crystal  case  functional  remark  desorption energy of the volatile etch product [eV]
five-coordinate site of α-AlF3(01-12)  reaction Al(CH3)2* + F* → Al vacancy + AlF(CH3)2(g) at a top Al atom (originally bonded to 5 F), cell area 1.92 nm²  ωB97M-V//r2SCAN+rVV10  not checked against measurements  3.19